amorphous Cu50Zr50 with one Cu atom replaced by Re, site-averaged by RPBE on r2SCAN geometries (remark: not checked against measurements; a learned potential made the glass; only 1 site gave a value; sites were chosen for an easy hop of the host's atom) => energy gained on bringing a Cu vacancy from far away to a neighbouring site 0.14 eV